{"compound": "La₂S₂Te", "space_group": "Immm", "method": "PBEsol", "B_0 [GPa]": 47}
{"compound": "Hf2ZnC", "space_group": "P63/mmc", "method": "PBEsol", "B_0 [GPa]": 132}
{"compound": "Zr4NiRu", "space_group": "I422", "method": "PBEsol", "B_0 [GPa]": 127}
{"compound": "Hg₃S₂Te", "space_group": "P3m1", "method": "Stillinger-Weber (force field)", "B_0 [GPa]": 56}
{"compound": "Ba₂FeAuN", "space_group": "P4/mmm", "method": "PBEsol", "B_0 [GPa]": 66}
{"compound": "Ga₃In₂As₄Sb", "space_group": "R3m", "method": "PET-OMat-S+D3(BJ) (machine-learned potential)", "B_0 [GPa]": 54}
{"compound": "LuSc2InN", "space_group": "P4/mmm", "method": "PET-MAD-S 1.6 (machine-learned potential)", "B_0 [GPa]": 95}
{"compound": "Fe₃Pt₆MnNi₂", "space_group": "C2/m", "method": "r2SCAN", "remark": "not the ground state", "B_0 [GPa]": 213}
{"compound": "YTi₂N₃", "space_group": "I4/mmm", "method": "PET-MAD-S 1.6 (machine-learned potential)", "B_0 [GPa]": 200}
{"compound": "Ti₅Mo₃", "space_group": "Im3̄m", "method": "PBEsol", "B_0 [GPa]": 168}
{"compound": "HfZr₂TiN₄", "space_group": "Pmm2", "method": "PBEsol", "B_0 [GPa]": 270}
{"compound": "InAlTe₃", "space_group": "Cmc2₁", "method": "LDA", "B_0 [GPa]": 30}
{"compound": "AgCuGa₂Te₂S₂", "space_group": "C2", "method": "PET-MAD-S 1.6+D3(BJ) (machine-learned potential)", "B_0 [GPa]": 59}
{"compound": "Cs₂Na₃H₅", "space_group": "C2/m", "method": "PBEsol", "B_0 [GPa]": 16}
{"compound": "CaAg₃Ga₂", "space_group": "Cmmm", "method": "MACE-MPA-0 (machine-learned potential)", "B_0 [GPa]": 60}
{"compound": "Ir3Si", "space_group": "I4/mcm", "method": "PBEsol", "B_0 [GPa]": 335}
{"compound": "CsLaMo₂O₈", "space_group": "P3̄m1", "method": "BEEF-vdW", "B_0 [GPa]": 16}
{"compound": "Pt₂CuAl₃", "space_group": "P3̄m1", "method": "PBEsol", "B_0 [GPa]": 174}
{"compound": "Lu2Mn3NiGe4", "space_group": "C222", "method": "r2SCAN", "remark": "doubtful", "B_0 [GPa]": 88}
{"compound": "BaSrPtGa", "space_group": "R3m", "method": "MACE-MPA-0 (machine-learned potential)", "B_0 [GPa]": 16}
{"compound": "LaGeNO2", "space_group": "Imma", "method": "MACE-MPA-0 (machine-learned potential)", "B_0 [GPa]": 158}
{"compound": "Cu₄TiTe₂S₂", "space_group": "Fmm2", "method": "PBEsol", "B_0 [GPa]": 74}
{"compound": "ZnIn2S2Se2", "space_group": "P1", "method": "PET-OMat-S+D3(BJ) (machine-learned potential)", "B_0 [GPa]": 37}
{"compound": "CdAlAsS", "space_group": "R3m", "method": "PET-OMAD-S (machine-learned potential)", "B_0 [GPa]": 64}